When V_OH defect (one H inside an O vacancy) in amorphous SnO2 is calculated with HSE06 (remark: a learned potential made the glass; not checked against measurements; leaves out levels buried in the valence band; some of its traps are shallow in r2SCAN, and may ionise in a larger cell), the standard deviation over sites of the occupied Kohn-Sham defect level, charge -1 is 0.46 eV.
When the F-Mn pair (F_{i}–Mn_{Ga}) in hexagonal GaN (charge 0, spin 3/2, about Cs symmetry, nucleus: Ga with 4 N at 1.95 to 2.05 Å and 1 F at 2.04 Å, 3.15 Å from the atom with the most spin, mean of 2 alike) is calculated with DD-PBE0 on HSE06 geometries (remark: the isotropic part lacks core polarization), the A_iso(⁶⁹Ga) is 13.6 MHz and the dipolar hyperfine coupling T(⁶⁹Ga) (A∥ = A_iso + 2T) is 1.49 MHz.
We ran HSE06 on r2SCAN geometries on an O atom (neighbours Ga at 1.94 Å (which has 5 O), In at 2.12 Å (6 O), Ga at 2.14 Å (5 O), In at 2.25 Å (5 O); 3.74 Å from the defect) at an O vacancy holding one H (charge +1; as H on metal; the missing O was bonded to 1 In and 2 Ga; nearest metals Ga at 1.8 Å, In at 2.2 Å, Ga at 2.5 Å, Ga at 3.4 Å and Ga at 3.8 Å) in In-Ga-Zn oxide (amorphous, 2:3:1 metal atomic ratio) (remark: such values missed their lab check; a learned potential made the glass; the sign means little, as η is near 1) and found that its ¹⁷O quadrupole coupling constant (C_Q) is -2.57 MHz and its asymmetry ηQ of the quadrupole coupling tensor is 0.99.
We ran r²SCAN on Zn on Si's site next to interstitial F in diamond cubic Si (space group Fd-3m) (net spin 1 μB at charge 0 and 0 μB at charge -1) and found that its offset ΔQ of the potential energy curve minima for charge states 0 and -1 is 1.38 amu^½ Å and its maximum atomic displacement between charge states 0 and -1 is 0.12 Å.
When COOH* on Ir(100) is calculated with RPBE//rev-vdW-DF2 (remark: the same calculation in rev-vdW-DF2 missed its lab check), the formation energy referenced to gas-phase H2O, CH4 and H2 is 1.65 eV.
We ran ωB97M-V/SMD//B3LYP-D4 with no outer waters on the complexation reaction [Pt(OH)4(H2O)2] + C3H4N2 ⇌ [Pt(C3H4N2)(OH)4(H2O)] + H2O in aqueous medium (ligand, in any protonation state: imidazole) (remark: not checked against measurements, and ωB97M-V/SMD's mean absolute error on binding constants is 9.3 log units) and found that its log K value for the reaction at 25 °C is 11.6 and its standard Gibbs energy of reaction (ΔrG°) at 25 °C is -66.1 kJ/mol.
We ran HSE06 ΔSCF on r2SCAN geometries on a Zn atom (with a share of the trapped electrons; neighbours O at 1.98, 2.00 and 2.12 Å; nearest metal Ga at 2.47 Å; 1.71 Å from the defect) at an O vacancy (charge 0; the missing O was bonded to 1 In, 2 Ga and 1 Zn; nearest metals Ga at 1.5 Å, Zn at 1.7 Å, Ga at 2.3 Å, In at 2.3 Å and Ga at 3.5 Å) in In-Ga-Zn oxide (amorphous, 1:4:1 metal atomic ratio) (remark: not checked against measurements; a learned potential made the glass) and found that its EB(Zn 2p) − ⟨EB(Zn 2p, defect-free film)⟩ is -0.43 eV.
We ran PBEsol on the band of the N-H stretch of weakly hydrogen-bonded NH bonded to two Hf and Si (one mode per cell) at the reacting site after the step N-H* + SiMe3(NMe2) → N-SiMe3* + HNMe2 on aminated monoclinic HfO2(001) with surface densities of 3.8 bridging NH2/nm² and 3.8 bridging OH/nm² (1.1 nm² surface cell) (remark: the product may have lower forms) and found that its mean bond distance of the stretching bonds is 1.036 Å.